r2SCAN+rVV10 predicts that Pm-3m ScAl3(111) on Pm-3m ZrRh3(111) has a work of separation of 4.65 J/m², a shortest distance across of 2.62 Å and a contact potential of -0.09 eV.
r2SCAN+rVV10 predicts that GeSe(100) grown on Nd₂O₂S(0001) has a work of separation of 0.50 J/m², a shortest distance across of 1.98 Å and an interface dipole of 0.88 eV.
r2SCAN+rVV10 predicts that Pnma NiSi(111) on P4/mmm TiAlN2(001) [rock salt (100)] has a work of separation of 2.99 J/m², a shortest distance across of 1.95 Å and a contact potential of 2.86 eV.
r2SCAN+rVV10 predicts that AlInAs₂(100) [zincblende (110)] grown on Ge(110) has a work of separation of 2.08 J/m², a shortest distance across of 2.45 Å and an interface dipole of -0.22 eV.
r2SCAN+rVV10 gives NbSi₂(0001) grown on BaSrTi₂O₆(110) [perovskite (100)] (remark: this method failed a lab check: work of separation) a work of separation of 1.66 J/m².
r2SCAN+rVV10 predicts that Fm-3m Cu(111) on P42/mnm MgF2(110) (remark: this method failed a lab check: work of separation) has a work of separation of 0.56 J/m².
r2SCAN+rVV10 gives Ccce AuSn4(110) on P63mc CdBr2(0001) [4H polytype] (remark: this method failed a lab check: work of separation) a work of separation of 0.22 J/m².
r2SCAN+rVV10 gives MgBe₂N₂(0001) grown on WS₂(0001) a work of separation of 0.40 J/m², a shortest distance across of 2.82 Å and an interface dipole of -0.25 eV.
r2SCAN+rVV10 gives SrTiO₃(110) grown on Ca₃SnO(110) a work of separation of 1.13 J/m², a shortest distance across of 2.28 Å and an interface dipole of 1.50 eV.
r2SCAN+rVV10 gives Ti₂O(101̄0) grown on Ta₃N₅(110) (remark: this method failed a lab check: work of separation) a work of separation of 4.18 J/m².
r2SCAN+rVV10 gives ZnSnSb₂(110) grown on MgF₂(100) a work of separation of 0.35 J/m², a shortest distance across of 2.37 Å and an interface dipole of -0.33 eV.
r2SCAN+rVV10 gives ZrGeO₄(001) grown on SrIn₂P₂(0001) a work of separation of 0.80 J/m², a shortest distance across of 2.25 Å and an interface dipole of -0.04 eV.
r2SCAN+rVV10 predicts that Sn(100) on a TiN(110) substrate has a work of separation of 1.99 J/m², a work of adhesion (at most twice the metal's surface energy) of 1.19 J/m², a contact angle of 0 degrees and a spacing of 2.29 Å.
r2SCAN+rVV10 predicts that B₂O₃(011̄1) grown on rhombohedral MoS₂(0001) has a work of separation of 0.25 J/m², a shortest distance across of 2.95 Å and an interface dipole of -0.06 eV.
r2SCAN+rVV10 gives R-3c Zr3O(10-11) on P63/mmc AuSn(10-10) a work of separation of 2.96 J/m², a shortest distance across of 2.77 Å and a contact potential of -1.20 eV.
r2SCAN+rVV10 predicts that Re(0001) on SnO2(110) (rutile structure) (remark: this method failed a lab check: a work of adhesion's change between two substrates) has a work of separation of 1.94 J/m², a work of adhesion (at most twice the metal's surface energy) of 1.94 J/m² and a contact angle of 113 degrees.
r2SCAN+rVV10 predicts that Ca₄Bi₂O(001) grown on BeS(110) has a work of separation of 0.35 J/m², a shortest distance across of 2.88 Å and an interface dipole of -0.43 eV.
r2SCAN+rVV10 predicts that monoclinic Ga₂O₃(100) grown on SrNiF₆(112̄0) has a work of separation of 0.40 J/m², a shortest distance across of 2.18 Å and an interface dipole of -0.38 eV.
r2SCAN+rVV10 predicts that TaAs₂(201̄) grown on PrN(100) (remark: this method failed a lab check: work of separation) has a work of separation of 1.06 J/m².
r2SCAN+rVV10 gives I-42d ZnGeAs2(101) on F-43m InP(110) a work of separation of 0.89 J/m², a shortest distance across of 2.26 Å and an interface dipole of -0.08 eV.
r2SCAN+rVV10 predicts that LaCuOS(001) grown on Cu₂ZnGeTe₄(001) has a work of separation of 1.20 J/m², a shortest distance across of 2.31 Å and an interface dipole of -0.25 eV.
r2SCAN+rVV10 gives Cu(001) on a Sc₂Si₂O₇(110) substrate (remark: this method failed a lab check: a work of adhesion's change between two substrates) a work of separation of 0.79 J/m², a work of adhesion (at most twice the metal's surface energy) of 0.79 J/m² and a contact angle of 127 degrees.
r2SCAN+rVV10 gives PbSe(100) grown on SnO(001) a work of separation of 0.33 J/m², a shortest distance across of 3.53 Å and an interface dipole of 0.16 eV.
r2SCAN+rVV10 gives P63/mmc AuSn(10-10) on P-4m2 InGaAs2(112) [zincblende (110)] (remark: this method failed a lab check: work of separation) a work of separation of 1.16 J/m².